r2SCAN run on Y7Ir2S2 in #44 finished: bulk modulus K = 74 GPa
r²SCAN+U+rVV10 run on Fe3(O2)4(PO4)2 in #2 finished: bulk modulus K = 21 GPa